First-principles data

PBE0-D3(BJ)//ωB97X-D3(BJ) gives the ligand-exchange pathway from ScCl₃ + Al(C₂H₅)₃ to Sc(C₂H₅)Cl₂ + Al(C₂H₅)₂Cl in the gas phase (remark: not checked against measurements) an enthalpy of reaction at 298 K of 21.0 kJ/mol.